Computed values

K2CuNbS4 (space group Fddd)
functional: r2SCAN+rVV10
energy to release solid elemental sulfur: 0.99 eV per S atom
first-stage gravimetric sulfur release capacity: 7.1 %

KLiPbCl6 (space group R3)
functional: r2SCAN+rVV10
calculated bandgap energy: 1.5 eV

lithium carbonate (Li₂CO₃) (space group No. 105)
functional: r2SCAN
G-modulus: 19.3 GPa
Young's modulus E: 52 GPa

Ti₃CuN (titanium copper nitride) (space group No. 63)
functional: PBEsol
D_calc: 5.75 g cm⁻³
N(E_F): 0.79 per eV per atom

Ni-Cu-Al compound Ni₂Cu₃Al₆ (space group No. 71)
functional: r2SCAN
total magnetic moment per atom: 0.0 μB per atom

Rb₂AgI (rubidium silver iodide) (space group No. 166)
functional: r2SCAN+rVV10
D_calc: 3.56 g cm⁻³
E_hull (compound itself excluded from the hull): 152 meV per atom
energy of cohesion: 2.27 eV per atom

Ag3Au3Sb2S6 (space group P1)
functional: r2SCAN+rVV10
volume per atom: 22 Å3/atom

NaLi₂AlP₂ (sodium lithium aluminum phosphide) (space group No. 122)
functional: r2SCANh
calculated bandgap energy: 2.5 eV

VNbO₂F₄ (space group No. 1)
functional: r2SCAN+rVV10
E_form: -3.2 eV per atom

MoSeI (space group F-43m)
functional: rev-vdW-DF2
volume per atom: 24 Å3/atom

GaLuTeO₆ (space group No. 149)
functional: HSE06
E_form: -2.1 eV per atom

Ni₃GeB₂O₁₂C₂ (space group No. 148)
functional: r2SCAN
remark: the magnetic order is undecided
total magnetic moment per atom: 0.1 μB per atom